Task: estimate the DFT-LDA result for the Sc2BiO(100) surface in P4/nmm (t_film = 10.5 Å) (remark: doubtful: it includes the strain energy of another functional's geometry).
Answer: E_surf 1.21 J/m²

Task: estimate the HSE06 hybrid DFT result for the Ba2SrReO6(010) surface in C2/m (t_film = 8.9 Å) (remark: doubtful: the average over energy may be far from the value at the Fermi level itself, and can even change the other way).
Answer: near-Fermi-level density of states (DOS, window half-width ≈ 0.2 eV) 0.292 states/eV per atom

Task: estimate the HSE06 hybrid DFT result for the NiAgF2(11-20) surface in R-3m (t_film = 5.8 Å).
Answer: highest spin moment of any atom 1.785 μ_B

Q: What does DFT-LDA give for the (11-20) surface of KPbBi in P63mc (9.3 Å film) (remark: doubtful)?
A: The electron work function is 2.41 eV.

Q: What does PBEsol+D3 give for AgCdInSe3 in Cm (remark: doubtful: it includes the strain energy of another functional's geometry)?
A: The enthalpy of formation is -0.40 eV/atom.

Task: estimate the r2SCAN meta-GGA result for the TaPd(100) surface in P4/nmm (t_film = 8.2 Å).
Answer: near-Fermi-level density of states (DOS, window half-width ≈ 0.2 eV) 1.086 states/eV per atom

Q: What does r2SCAN meta-GGA give for Cd substituting for Mg in zinc-blende MgSe in F-43m (1 in 27)?
A: The substitutional energy is 1.42 eV.

Q: What does DFT-LDA give for a neutral vacant Te site in NiTeS2 in R-3m (28-atom simulation cell)?
A: The near-Fermi-level density of states (DOS, window half-width ≈ 0.4 eV) is 0.599 states/eV per atom.

Task: estimate the DFT-LDA result for the (100) surface of Mg4AgCu in I422 (9.7 Å film) (remark: doubtful: it includes the strain energy of another functional's geometry).
Answer: E_surf 1.12 J/m²

Task: estimate the r2SCAN meta-GGA result for the Zr2WSi2(100) surface in P4/mbm (t_film = 10.0 Å).
Answer: mean NN distance 2.578 Å, vertical distance between the film's topmost and bottommost nuclei 8.797 Å and shortest interatomic distance 2.428 Å

Q: What does PBEsol+D3(BJ) give for a neutral S vacancy (site 1 of 3) in CdZnSSe in Pmm2 (24-atom cell, from the pure elements)?
A: The ΔEf is 3.24 eV.

Q: What does GGA-PBEsol give for Pb substituting for Sb in La6RhSb2 in P31m (1 in 6)?
A: The unit-cell parameter a is 8.624 Å, the c lattice constant is 4.132 Å, the average nearest-neighbor distance at the 9-coordinate dopant site is 3.363 Å and the lattice volume change on a per-atom basis is 0.594 %.

Q: What does HISS give for the Ag2S3(100) surface in Fdd2 (t_film = 15.0 Å)?
A: The IP is 6.24 eV.

Q: What does BEEF-vdW give for the LaCuIrGe2(100) surface in I-4m2 (t_film = 6.3 Å)?
A: The electron work function is 3.82 eV.

Task: estimate the r2SCAN meta-GGA result for Co3Ni3Cu in R3m.
Answer: near-Fermi-level density of states (DOS, window half-width ≈ 0.4 eV) 0.908 states/eV per atom, spin polarisation in the vicinity of the Fermi level -68.70 % and highest spin moment of any atom 1.948 μ_B

Q: What does PET-OMAD-S (machine-learned potential) give for Nb3W3Al2 in R32?
A: The elastic constant C44 is 100.5 GPa, the Γ-point frequency of the computational cell's topmost phonon branch is 312.7 cm⁻¹, the Hill-averaged Poisson ratio is 0.304, the longitudinal sound speed in the polycrystalline material is 5.176 km s⁻¹, the shear sound speed (polycrystalline) is 2.744 km s⁻¹ and the θD from elastic constants is 361.9 K.

Q: What does GGA-PBEsol give for Sn4GeSe5 in I4?
A: The elastic constant C44 is 8.18 GPa and the Hill-averaged Poisson ratio is 0.294.

Task: estimate the r2SCAN meta-GGA result for Pd2Ni in P-1.
Answer: magnetic moment per atom 0.52 μB per atom

Q: What does HSE06 hybrid DFT give for Ga at the Pd position (site 2 of 2) in Pd2Al in Pnma (1 out of 16)?
A: The substitutional energy is 0.37 eV.

Task: estimate the GGA-PBEsol result for As at the S position in NaLiH2S2 in C2 (1 out of 8).
Answer: total spin magnetic moment of the cell 1 μ_B

Task: estimate the HSE12 result for SrRhGeSi2 in I4mm.
Answer: near-Fermi-level density of states (DOS, window half-width ≈ 0.4 eV) 0.309 states/eV per atom

Q: What does SOGGA give for Cu at the Ni position in W2RuNi in P4/mmm (1 out of 8) (remark: doubtful: the average over energy may be far from the value at the Fermi level itself, and can even change the other way)?
A: The near-Fermi-level density of states (DOS, window half-width ≈ 0.4 eV) is 0.594 states/eV per atom.

Q: What does GGA-PBEsol give for Au substituting for Ga in Cr2GaC MAX phase in P63/mmc (1 in 8)?
A: The unit-cell parameter a is 2.830 Å, the c lattice constant is 12.53 Å, the average nearest-neighbor distance at the 12-coordinate dopant site is 2.760 Å and the lattice volume change on a per-atom basis is 1.129 %.

Q: What does r2SCAN meta-GGA give for the AuNi3Sn3(010) surface in Cm (t_film = 10.0 Å)?
A: The E_surf is 1.23 J/m².